First-principles data

## monoclinic AlInPSb (Pm, #6)
TM results
electron effective mass: 0.12 m0

## orthorhombic ZnCd4Se2Te3 (Imm2, #44)
r²SCAN results
electron effective mass: 0.09 m0

## monoclinic K2TlCsI4 (P2/m, #10)
WC results
electron effective mass: 0.57 m0

## trigonal ZnHgCd2Se4 (P3m1, #156)
rMS-RPBEl results
electron effective mass: 0.04 m0

## trigonal ZrSi2O6 (P-31m, #162)
OFR2 results
electron effective mass: 1.04 m0

## In2Al3P5 (R3m)
r²SCAN results
electron effective mass: 0.35 m0

## rhombohedral NaInO2 (sodium indate) (R-3m, #166)
LDA results
electron effective mass: 0.28 m0

## trigonal TlSrRbCl6 (P312, #149)
r²SCAN+D4 results
electron effective mass: 1.03 m0

## monoclinic TaBiSnBaO6 (Cm, #8)
PBEsol results
electron effective mass: 0.64 m0

## Ba2AlTaO6 (P4/mmm)
PBEsol results
remark: doubtful
electron effective mass: 0.41 m0

## orthorhombic GaInBP3 (Imm2, #44)
LMBJ results
electron effective mass: 0.43 m0

## rhombohedral AlHgSbTe (R3m, #160)
TASK results
electron effective mass: 0.08 m0